{"compound": "TaN", "space_group": "P-6m2", "system": "interstitial P (P_i) diffusion, P displacing N from its lattice site at rest, top saddle point for migration within (001), 3 N + 3 Ta neighbours of P", "method": "r2SCAN", "shortest P-N distance [Å]": 1.83, "shortest P-Ta distance [Å]": 2.23, "distance of P from the nearest ideal N site [Å]": 1.55, "length of P's hop [Å]": 1.37}